DFT results

We ran LAK on Au6PdAl [I4/mmm, No. 139] (with the lattice vectors of MgPdAu6) and found that its density of states within about 0.2 eV of the Fermi level is 0.273 states/eV per atom.
When Cu7Ti [Fm-3m, No. 225] (with the lattice vectors of TiIr7) is calculated with MS-B86bl (remark: doubtful), the largest spin moment on one atom is 1.030 μB.
We ran DFT-LDA on NiSc2As [Amm2, No. 38] and found that its lowest optical phonon at the zone centre (negative if imaginary) is 124.8 cm⁻¹.
When Zn5SSe2Te2 [I4mm, No. 107] is calculated with HSE06 hybrid DFT (remark: doubtful: it includes the strain energy of another functional's geometry), the formation energy is -0.46 eV/atom.
We ran r2SCAN meta-GGA on MgCdZnO3 [P3m1] (-1.5% biaxial strain in the (0001) plane) and found that its lattice constant a is 3.268 Å, its lattice constant c is 8.443 Å, its density is 5.320 g/cm³, its mean distance to the nearest neighbour is 1.991 Å, its shortest distance from Cd to its first shell of neighbours is 2.162 Å and its longest distance from Cd to its first shell of neighbours is 2.193 Å.
When K2MnCl5Br [I4mm] is calculated with r2SCAN+rVV10, the formation energy is -1.75 eV/atom.
We ran DFT (PBEsol) on Ba2Ag2AsSb [P-6m2] and found that its lowest optical phonon at the zone centre (negative if imaginary) is 55.26 cm⁻¹.
When AlInZr6 [Pm-3, No. 200] is calculated with r2SCAN meta-GGA, the density of states within about 0.2 eV of the Fermi level is 1.091 states/eV per atom.
We ran r2SCAN+rVV10 on InCuBa [P-6m2, No. 187] and found that its formation energy is -0.24 eV/atom.
We ran HSE06 hybrid DFT on Al2TaC3 [P-3m1] (-2% biaxial strain in the (10-10) plane) and found that its theoretical band gap is 0.00 eV.
When ZnMg3Se4 [P-43m, No. 215] is calculated with DFT (PBEsol) (remark: without LO-TO splitting), the highest zone-center phonon frequency is 304 cm-1.
When ZnCd4MgO6 [Pm, No. 6] is calculated with HSE06 hybrid DFT, the theoretical band gap is 1.96 eV.
We ran M06 on In2SiGeS6 [Cm, No. 8] and found that its theoretical band gap is 2.58 eV.
When TiSiO4 [Cmmm, No. 65] is calculated with r2SCAN meta-GGA (remark: doubtful: two programs disagree under PBEsol), the mean lattice thermal conductivity at 300 K is 28.51 W/(m K) and the mean lattice thermal conductivity at 300 K with a single isotope of each element is 28.78 W/(m K).
We ran MACE-MPA-0 (machine-learned potential) on Li5NBr2 [Immm, No. 71] (at 4 GPa) and found that its volume is 15.2 Å³/atom.
When SnCu2Sb [R3m, No. 160] (with the lattice vectors of Au2SnSb) is calculated with HISS (remark: doubtful: a control may not isolate what it is meant to, or may not be quite as described), the density of states within about 0.2 eV of the Fermi level is 0.348 states/eV per atom and the mean Fermi velocity is 8.101 10⁵ m/s.
When Ni2FeMgC [P4/mmm, No. 123] ([100] axis strained uniaxially by -0.5%) is calculated with r2SCAN meta-GGA, the density of states within about 0.2 eV of the Fermi level is 0.564 states/eV per atom, the spin polarisation near the Fermi level is 14.23 % and the largest spin moment on one atom is 2.394 μB.
We ran r2SCAN meta-GGA on ZrTa2C [C2/m] and found that its density of states within about 0.4 eV of the Fermi level is 0.506 states/eV per atom.
We ran r2SCAN meta-GGA on ZnRa2SeO6 [Fm-3m, No. 225] (with the lattice vectors of Ra2ZnTeO6) and found that its density of states within about 0.2 eV of the Fermi level is 0.356 states/eV per atom.
We ran PBEsol+D4 on NaHF [C2/m, No. 12] (remark: without LO-TO splitting) and found that its highest zone-center phonon frequency is 4040 cm-1.
When GaAl4N2As3 [R3m] (+1.5% biaxial strain in the (0001) plane, other dimensions held) is calculated with r2SCAN+SOC, the density of states within about 0.2 eV of the Fermi level is 0.034 states/eV per atom, the energy relative to the unstrained cell is 5.286 meV/atom and the mean in-plane stress, positive in tension is 3.137 GPa.
We ran DFT (PBEsol) on zinc-blende ZnTe (shear strain of +1.5% between the [110] and [001] directions) and found that its lowest optical phonon at the zone centre (negative if imaginary) is 180.6 cm⁻¹.
We ran GFN1-xTB (tight binding) on ε-Ti2N ([110] axis strained uniaxially by -1.5%) and found that its energy relative to the unstrained cell is 0.736 meV/atom and its uniaxial stress, positive in tension is -1.372 GPa.
We ran r2SCAN meta-GGA on Ge4Sn2S4TeSe [Cm, No. 8] ((001)-plane biaxial strain: -0.5%) (remark: doubtful: it relaxed to a cell whose proportions differ from the given one's by over 8%; without LO-TO splitting) and found that its highest zone-center phonon frequency is 265 cm-1.
When Al2CsKSi2 [P4mm, No. 99] is calculated with HSE06 hybrid DFT (remark: doubtful: it includes the strain energy of another functional's geometry), the formation energy is -0.08 eV/atom.
We ran PET-OMat-S (machine-learned potential) on Al3AuLa3Si2 [P-62m, No. 189] and found that its elastic constant C44 is 55.62 GPa and its Poisson's ratio (Hill average) is 0.298.
We ran r2SCAN meta-GGA on AgZnTa [P4/nmm, No. 129] and found that its volume is 16.4 Å³/atom.
When MgGeP2 [P-4m2, No. 115] is calculated with optB86b-vdW, the volume is 22.4 Å³/atom.
When Pt2FeV [P4/mmm, No. 123] is calculated with r2SCAN meta-GGA (remark: doubtful), the volume is 14.1 Å³/atom.
When Cu3Cr [Fm-3m, No. 225] is calculated with DFT (PBEsol) (remark: not the ground state; without LO-TO splitting), the highest zone-center phonon frequency is 261 cm-1.
We ran r2SCAN meta-GGA on SiSbTe3 [R-3] (remark: doubtful: it includes the strain energy of another functional's geometry) and found that its formation energy is -0.14 eV/atom.
When K3PS3 [R3m, No. 160] is calculated with HSE06 hybrid DFT, the volume is 28.2 Å³/atom.